{"formula": "Al2NP", "sg": "P3m1, No. 156", "xc": "PBE", "remark": "doubtful: the k-mesh, or the interpolation on it, may be too coarse", "min. optical phonon freq. at Γ (imag. as negative) [cm^-1]": 147.5}
{"formula": "SiTi", "sg": "Fm-3m, No. 225", "case": "-1% biaxial strain in the (001) plane", "xc": "PBE", "min. optical phonon freq. at Γ (imag. as negative) [cm^-1]": 388.7}
{"formula": "ordered Cd0.5Zn0.5S0.5Se0.5", "sg": "P3m1, No. 156", "xc": "Stillinger-Weber (force field)", "min. optical phonon freq. at Γ (imag. as negative) [cm^-1]": 56.64}
{"formula": "GaAlNP", "sg": "R3m", "case": "at 10 GPa", "xc": "PBEsol", "min. optical phonon freq. at Γ (imag. as negative) [cm^-1]": 105.3}
{"formula": "LiCo6N4", "sg": "P-6m2, No. 187", "xc": "MACE-MPA-0 (machine-learned potential)", "remark": "doubtful: it relaxed to a cell whose proportions differ from the given one's by over 8%", "min. optical phonon freq. at Γ (imag. as negative) [cm^-1]": -105.5}
{"formula": "HfSe", "sg": "P-6m2, No. 187", "case": "on the lattice of HfS", "xc": "r²SCAN", "min. optical phonon freq. at Γ (imag. as negative) [cm^-1]": 261.4}
{"formula": "Mg2AsBr", "sg": "R3m, No. 160", "xc": "LDA", "remark": "doubtful", "min. optical phonon freq. at Γ (imag. as negative) [cm^-1]": 48.51}
{"formula": "monoclinic indium digermanate", "case": "+1% uniaxial strain along [010]", "xc": "PBEsol", "min. optical phonon freq. at Γ (imag. as negative) [cm^-1]": -57.03, "ε∞ (isotropic average)": 3.943, "static refractive index n(0) averaged over directions": 1.986}
{"formula": "aluminum orthoniobate", "sg": "Cmmm, No. 65", "case": "+2.4% biaxial strain in the (010) plane, other dimensions held", "xc": "PBE", "min. optical phonon freq. at Γ (imag. as negative) [cm^-1]": -126.9, "ε∞ (isotropic average)": 5.249, "static refractive index n(0) averaged over directions": 2.291}
{"formula": "SnO", "sg": "Pmn21", "case": "-0.5% uniaxial strain along [001]", "xc": "PBE+D3(BJ)", "min. optical phonon freq. at Γ (imag. as negative) [cm^-1]": 95.68}
{"formula": "ordered W0.5Mo0.5O3", "sg": "P21, No. 4", "xc": "PET-OMAD-S (machine-learned potential)", "min. optical phonon freq. at Γ (imag. as negative) [cm^-1]": 62.36}
{"formula": "ordered GaP0.75As0.25", "sg": "Amm2, No. 38", "xc": "GFN1-xTB (tight binding)", "min. optical phonon freq. at Γ (imag. as negative) [cm^-1]": 60.83}
{"formula": "Ta2Cl", "sg": "C2/m, No. 12", "xc": "PBEsol", "min. optical phonon freq. at Γ (imag. as negative) [cm^-1]": -105.5}
{"formula": "Ga2O2Se", "sg": "I4/mmm, No. 139", "xc": "PBE", "min. optical phonon freq. at Γ (imag. as negative) [cm^-1]": -102.3}
{"formula": "ordered HgCl0.5I0.5", "sg": "I4mm, No. 107", "case": "+1% uniaxial strain along [110]", "xc": "r²SCAN+D3(BJ)", "min. optical phonon freq. at Γ (imag. as negative) [cm^-1]": 32.50}
{"formula": "In2GaPSb2", "sg": "P3m1", "xc": "PW91", "min. optical phonon freq. at Γ (imag. as negative) [cm^-1]": 35.56}
{"formula": "PbHgS2", "sg": "R3m, No. 160", "xc": "PBE+D3(BJ)", "min. optical phonon freq. at Γ (imag. as negative) [cm^-1]": 50.81}
{"formula": "SnSi2Ge3", "sg": "I-4m2", "case": "+1.5% biaxial strain in the (001) plane", "xc": "GFN1-xTB (tight binding)", "min. optical phonon freq. at Γ (imag. as negative) [cm^-1]": 48.66}
{"formula": "ordered Mg0.5Cd0.5S0.5Se0.5", "sg": "R3m, No. 160", "case": "+2.4% uniaxial strain along [0001], other dimensions held", "xc": "PET-OMat-S (machine-learned potential)", "min. optical phonon freq. at Γ (imag. as negative) [cm^-1]": 50.12}
{"formula": "SnGe2N4", "sg": "R3m", "xc": "PET-MAD-S 1.6 (machine-learned potential)", "min. optical phonon freq. at Γ (imag. as negative) [cm^-1]": 129.8}
{"formula": "TaRuCoAl", "sg": "P4mm, No. 99", "case": "+1.5% biaxial strain in the (001) plane, other dimensions held", "xc": "PET-OMAD-S (machine-learned potential)", "min. optical phonon freq. at Γ (imag. as negative) [cm^-1]": 137.6}
{"formula": "YGaN2", "sg": "R-3m", "case": "on the lattice of ScGaN2", "xc": "PBEsol", "min. optical phonon freq. at Γ (imag. as negative) [cm^-1]": 148.2, "ε∞ (isotropic average)": 8.626, "static refractive index n(0) averaged over directions": 2.937, "birefringence n∥ − n⊥ relative to the optic axis": -0.025}
{"formula": "wurtzite indium monoantimonide", "xc": "PBE", "min. optical phonon freq. at Γ (imag. as negative) [cm^-1]": 30.00}
{"formula": "carbon", "case": "isolated sheet", "xc": "PBE", "min. optical phonon freq. at Γ (imag. as negative) [cm^-1]": 869.9}
{"formula": "CdCl2-type nickelous chloride", "sg": "R-3m, No. 166", "case": "-2% biaxial strain in the (0001) plane", "xc": "PBE+D3(BJ)", "min. optical phonon freq. at Γ (imag. as negative) [cm^-1]": 170.8}
{"formula": "ordered In0.5Ga0.5Sb", "sg": "P3m1, No. 156", "xc": "MACE-MPA-0 (machine-learned potential)", "min. optical phonon freq. at Γ (imag. as negative) [cm^-1]": 24.10}
{"formula": "ordered Sn0.5Ge0.5O2", "sg": "P21/c, No. 14", "case": "+1.6% biaxial strain in the (001) plane, other dimensions held", "xc": "PET-MAD-S 1.6 (machine-learned potential)", "min. optical phonon freq. at Γ (imag. as negative) [cm^-1]": 69.78}
{"formula": "WMo3N4", "sg": "P-3m1", "xc": "PET-OMAD-S (machine-learned potential)", "min. optical phonon freq. at Γ (imag. as negative) [cm^-1]": 97.21}
{"formula": "CuAu-ordered GaAs0.5Sb0.5", "sg": "P-4m2, No. 115", "xc": "LDA", "min. optical phonon freq. at Γ (imag. as negative) [cm^-1]": 59.88}
{"formula": "indium mononitride", "case": "+1% biaxial strain in the (11-20) plane, other dimensions held", "xc": "PBEsol", "min. optical phonon freq. at Γ (imag. as negative) [cm^-1]": 84.20}
{"formula": "Ti3Mo", "sg": "Fm-3m, No. 225", "xc": "PBE", "min. optical phonon freq. at Γ (imag. as negative) [cm^-1]": 102.2}
{"formula": "MgSnSTe", "sg": "P4/mmm, No. 123", "xc": "PBEsol", "min. optical phonon freq. at Γ (imag. as negative) [cm^-1]": -155.3}